DFT results

crystal	symmetry	case	functional	mean surface energy [J/m²]	mean tensile surface stress averaged over directions [N/m]
SrNb4O6(100)	P4/mmm, no. 123	SrNbO3-terminated, with Nb3O3 beneath and, on the other side, Nb3O3-terminated, with SrNbO3 beneath	r2SCAN	1.40	2.5